{"formula": "SnSi7C3Ge5", "sg": "R3m, no. 160", "case": "shear strain of +2.25% between the [1-100] and [11-20] directions", "xc": "r2SCAN+rVV10", "average DOS within approximately ±0.4 eV of the Fermi level [states/eV per atom]": 0.093, "E_strain [meV/atom]": 1.654, "σ_shear [GPa]": 1.283}
{"formula": "ordered Co2Sn0.5Ge0.5", "sg": "Pmc21, no. 26", "xc": "PET-OMat-S (machine-learned potential)", "formation energy from the elements [eV per atom]": 0.00}
{"formula": "Ge3Si4C3", "sg": "R3m, no. 160", "case": "lattice fixed to that of Sn3Si4C3", "xc": "r2SCAN meta-GGA", "mean distance to the closest neighbouring atom [angstrom]": 2.076, "average distance from the Ge site to the atoms in its nearest-neighbour shell [angstrom]": 2.314}
{"formula": "KYIn2Cl6", "sg": "R3", "case": "R3 order with 70% unlike pairs", "xc": "WC", "remark": "doubtful: it includes the strain energy of another functional's geometry", "formation energy from the elements [eV per atom]": -1.79}
{"formula": "TeAsBr", "sg": "P3m1", "case": "on the lattice of TeAsI", "xc": "DD-r2SCANH", "calculated band gap [eV]": 1.55}
{"formula": "VPd2Au", "sg": "R-3m, no. 166", "xc": "SevenNet-0 (machine-learned potential)", "Voigt–Reuss–Hill shear modulus [GPa]": 34.56, "Young's modulus (Voigt–Reuss–Hill average) [GPa]": 96.34, "ΔE relative to P4/mmm [meV/atom]": 58.31, "Poisson's ratio (Hill)": 0.394, "longitudinal sound velocity v_l (polycrystalline) [km s⁻¹]": 4.003, "transverse sound velocity v_t of the polycrystalline aggregate [km s⁻¹]": 1.676}
{"formula": "ZrSnTe4", "sg": "Cmc21", "case": "+0.75% uniaxial strain along [010]", "xc": "HSE06+D3", "volume [Å³ per atom]": 32.1}
{"formula": "chalcopyrite zinc tin phosphide", "sg": "I-42d, no. 122", "xc": "GGA-PBEsol", "E_onset (α = 10 μm⁻¹) [eV]": 1.814, "spectral reflectance at 589 nm [%]": 43.63, "real refractive index (589 nm)": 4.433, "extinction coefficient at 589 nm": 1.393, "real refractive index (193 nm)": 1.255, "extinction coefficient at 193 nm": 2.554}
{"formula": "Na4MgSi2Se6", "sg": "C2, no. 5", "case": "under uniaxial strain of -3% in the [100] direction", "xc": "PET-OMat-S (machine-learned potential)", "volume [Å³ per atom]": 24.0}
{"formula": "WCo2Pt", "sg": "I-4m2, no. 119", "case": "treated as non-magnetic", "xc": "RPA@PBEsol", "remark": "doubtful: it includes the strain energy of another functional's geometry", "energy difference ΔE relative to the calculation started from ferromagnetic (FM) order [meV per Co atom]": 46.03}
{"formula": "ScAlCl6", "case": "two-dimensional crystal, in-plane strain: +1.5%, biaxial", "xc": "DFT-LDA", "CBM effective mass [m_e]": 1.59}
{"formula": "Co3AgAl4", "sg": "P3m1, no. 156", "case": "lattice fixed to that of Co3CuAl4", "xc": "HSE12", "calculated band gap [eV]": 0.00}
{"formula": "Co5Cu2", "sg": "Immm, no. 71", "xc": "PET-OMat-S (machine-learned potential)", "volume [Å³ per atom]": 11.1}
{"formula": "H2CdF4", "sg": "C2/m, no. 12", "case": "pressure: 5 GPa", "xc": "r2SCAN meta-GGA", "volume [Å³ per atom]": 9.5}
{"formula": "AlH3", "sg": "R-3c", "case": "at 5 GPa", "xc": "GGA-PBEsol", "remark": "without LO-TO splitting", "highest Γ-point phonon frequency [cm-1]": 1971}
{"formula": "Sr2Mn4Si3Ge", "sg": "Amm2", "xc": "GGA-PBEsol", "cell length a [angstrom]": 5.642, "b lattice parameter [angstrom]": 5.639, "c [angstrom]": 10.84, "ρ [g/cm^3]": 5.317, "mean distance to the closest neighbouring atom [angstrom]": 2.508, "min. Si–1NN distance [angstrom]": 2.337}